Q: What does r²SCAN give for Sr<sub>2</sub>HfSe<sub>4</sub> (space group Pbam)?
A: The density is 5.601 g/cm³, the mean distance to the nearest neighbour is 2.784 Å, the lattice constant a is 7.667 Å, the lattice constant b is 12.45 Å, the lattice constant c is 4.159 Å and the mean distance from the Se site to its first shell of neighbours is 2.720 Å.